Calculated properties

Compound, Space group, System, Theory, Result
MgZn4SeTe4, Imm2, -, hybrid DFT (HSE06), calculated energy gap 2.27 eV
AgCuCdSnSeS3, P1, (010) in-plane biaxial strain of +3%, DFT (LDA), mean atomic volume 22.7 A^3/atom